At the r2SCAN level, trigonal MgHf2P3 (magnesium hafnium phosphide) in P-3m1, no. 164 shows a magnitude of the Hf quadrupole coupling constant of 162 MHz and a highest Hf NQR frequency of 34.6 MHz.